Task: estimate the DFT-r2SCAN result for the Sr$_\text{Hf}$ defect in baddeleyite-type HfO$_{2}$ (total spin moment of 1 μB in the +1 charge state and 0 μB in the 0 charge state, with a metastable structure in the 0 charge state) (remark: from an extrapolated curve; such values missed their lab check).
Answer: E$_{rel}$ (q = +1, from the q = 0 geometry) 0.69 eV and electron–phonon coupling strength (Huang–Rhys factor) in charge state +1, from the geometry of charge state 0 19

Task: estimate the DFT-HSE06 result for the S$_\text{N}$ defect in β-N$_{4}$Si$_{3}$ (on N bonded to 3 Si at 1.74 Å on average, magnetization 1 μB per cell at charge -2 and 0 μB per cell at charge -3, not the lowest-energy form at charge -2) (remark: it has rearranged away from the named sites; one charge is never the lowest (negative U); such values missed their lab check).
Answer: E$_{rel}$ (q = -2, from the q = -3 geometry) 1.15 eV, electron–phonon coupling strength (Huang–Rhys factor) in charge state -2, from the geometry of charge state -3 34, effective vibrational quantum ħΩ at charge -2 along the generalized coordinate Q between charge states -2 and -3 29 meV, E$_{rel}$ (q = -3, from the q = -2 geometry) 1.37 eV, electron–phonon coupling strength (Huang–Rhys factor) in charge state -3, from the geometry of charge state -2 43 and effective vibrational quantum ħΩ at charge -3 along the generalized coordinate Q between charge states -2 and -3 28 meV